DFT results

Task: estimate the r2SCAN result for P21/c HfO₂ with 6.25% of the cations replaced by Sc, charge-balanced by O vacancies at 1.56% site concentration (in-plane cell vectors of the polar phase's (111) plane scaled by -1% biaxial strain, own orientation of lowest energy, one special quasi-random Hf₃₀Sc₂O₆₃ cell) (remark: not checked against measurements; the monoclinic phase is strongly distorted).
Answer: energy relative to the polar Pca21 film 8.4 meV per formula unit

Task: estimate the LDA result for monoclinic (P21/c) HfO2 with Ca on 6.25% of the cation sites and compensating vacancies on 3.12% of the O sites (clamped to the polar phase's (001) plane at -2% biaxial strain, in its own lowest orientation, one quasi-random Hf30Ca2O62 cell) (remark: not checked against measurements).
Answer: energy relative to the polar Pca21 film -14.3 meV per formula unit

Q: What does HSE06 on r2SCAN+rVV10 geometries give for La-doped orthorhombic Pbcn HfO₂ with 12.5% of cation sites doped and charge-compensating O vacancies on 3.12% of O sites (in-plane cell vectors of the polar phase's (001) plane scaled by -2% biaxial strain, own orientation of lowest energy, one special quasi-random Hf₂₈La₄O₆₂ cell) (remark: not checked against measurements; the polar phase is strongly distorted)?
A: The energy relative to the polar Pca21 film is -11.7 meV per formula unit.

Q: What does HSE06 on r2SCAN+rVV10 geometries give for polar orthorhombic (Pca21) Hf₀.₅Zr₀.₅O₂ with La on 6.25% of the cation sites and Ta on 6.25% of the cation sites (in-plane cell vectors of the polar phase's (001) plane scaled by 0% biaxial strain, own orientation of lowest energy, one special quasi-random Hf₁₄Zr₁₄La₂Ta₂O₆₄ cell) (remark: not checked against measurements)?
A: The energy relative to the polar Pca21 film is 0.0 meV per formula unit.

Task: estimate the r2SCAN result for monoclinic (P21/c) HfO2 with Gd on 6.25% of the cation sites and compensating vacancies on 1.56% of the O sites (clamped to the polar phase's (001) plane at +2% biaxial strain, in its own lowest orientation, one quasi-random Hf30Gd2O63 cell) (remark: not checked against measurements).
Answer: energy relative to the polar Pca21 film -80.3 meV per formula unit

Q: What does PBEsol give for Sn-substituted ZrO₂ (monoclinic, P21/c) with a Sn cation fraction of 6.25% (in-plane cell vectors of the polar phase's (001) plane scaled by +2% biaxial strain, own orientation of lowest energy, one special quasi-random Zr₃₀Sn₂O₆₄ cell) (remark: not checked against measurements)?
A: The energy relative to the polar Pca21 film is -75.3 meV per formula unit.

Q: What does r2SCAN give for monoclinic (P21/c) HfO2 with La on 6.25% of the cation sites and compensating vacancies on 1.56% of the O sites (clamped to the polar phase's (001) plane at -1% biaxial strain, in its own lowest orientation, one quasi-random Hf30La2O63 cell) (remark: not checked against measurements)?
A: The energy relative to the polar Pca21 film is -23.2 meV per formula unit.

Q: What does HSE06 on r2SCAN+rVV10 geometries give for antipolar orthorhombic (Pbca) ZrO2 with Y on 6.25% of the cation sites and Nb on 6.25% of the cation sites (clamped to the polar phase's (001) plane at +2% biaxial strain, in its own lowest orientation, one quasi-random Zr28Y2Nb2O64 cell) (remark: not checked against measurements)?
A: The energy relative to the polar Pca21 film is -3.5 meV per formula unit.

Task: estimate the PBEsol result for P21/c ZrO₂ with 12.5% of the cations replaced by Y, charge-balanced by O vacancies at 3.12% site concentration (in-plane cell vectors of the polar phase's (111) plane scaled by +2% biaxial strain, own orientation of lowest energy, one special quasi-random Zr₂₈Y₄O₆₂ cell) (remark: not checked against measurements; the polar phase is strongly distorted; a more distorted form of the stress-free polar phase is lower).
Answer: energy relative to the polar Pca21 film -13.5 meV per formula unit

Q: What does r2SCAN give for t-ZrO₂:Sc (P42/nmc) with 12.5% Sc on the cation sublattice and 3.12% charge-compensating V_O on the O sublattice (in-plane cell vectors of the polar phase's (001) plane scaled by +2% biaxial strain, own orientation of lowest energy, one special quasi-random Zr₂₈Sc₄O₆₂ cell) (remark: the same calculation in r2SCAN+rVV10 missed its lab check; the polar phase is strongly distorted; the tetragonal cell is distorted, and is tetragonal only on average)?
A: The energy relative to the polar Pca21 film is -37.9 meV per formula unit.

Task: estimate the HSE06 on r2SCAN+rVV10 geometries result for polar orthorhombic (Pca21) HfO2 with Y on 12.5% of the cation sites and compensating vacancies on 3.12% of the O sites (clamped to the polar phase's (111) plane at +2% biaxial strain, in its own lowest orientation, one quasi-random Hf28Y4O62 cell) (remark: not checked against measurements).
Answer: energy relative to the polar Pca21 film 0.0 meV per formula unit

Task: estimate the HSE06 on r2SCAN+rVV10 geometries result for the polar Pca2₁ phase of ZrO₂ with 6.25 cat.% Ga and compensating vacancies on 1.56% of O sites (in-plane cell vectors of the polar phase's (111) plane scaled by +1% biaxial strain, own orientation of lowest energy, one special quasi-random Zr₃₀Ga₂O₆₃ cell) (remark: not checked against measurements).
Answer: energy relative to the polar Pca21 film 0.0 meV per formula unit

Task: estimate the HSE06 on r2SCAN+rVV10 geometries result for t-phase ZrO₂ (space group P42/nmc) (in-plane cell vectors of the polar phase's (101) plane scaled by +2% biaxial strain, own orientation of lowest energy) (remark: the same calculation in r2SCAN+rVV10 missed its lab check).
Answer: energy relative to the polar Pca21 film 20.5 meV per formula unit

Q: What does PBEsol give for In-substituted Pbca ZrO₂ (antipolar orthorhombic), In/(all cations) = 6.25%, compensating O vacancy site fraction = 1.56% (in-plane cell vectors of the polar phase's (111) plane scaled by -2% biaxial strain, own orientation of lowest energy, one special quasi-random Zr₃₀In₂O₆₃ cell) (remark: not checked against measurements)?
A: The energy relative to the polar Pca21 film is -12.2 meV per formula unit.

Task: estimate the HSE06 on r2SCAN+rVV10 geometries result for polar orthorhombic (Pca21) Hf0.5Zr0.5O2 with Sn on 6.25% of the cation sites (clamped to the polar phase's (001) plane at +2% biaxial strain, in its own lowest orientation, one quasi-random Hf15Zr15Sn2O64 cell) (remark: not checked against measurements).
Answer: energy relative to the polar Pca21 film -12.7 meV per formula unit

Task: estimate the PBEsol result for P21/c Hf₀.₅Zr₀.₅O₂ with 3.12% of the cations replaced by Sr, charge-balanced by O vacancies at 1.56% site concentration (in-plane cell vectors of the polar phase's (111) plane scaled by 0% biaxial strain, own orientation of lowest energy, one special quasi-random Zr₁₆Hf₁₅SrO₆₃ cell) (remark: not checked against measurements; the monoclinic phase is strongly distorted).
Answer: energy relative to the polar Pca21 film 42.6 meV per formula unit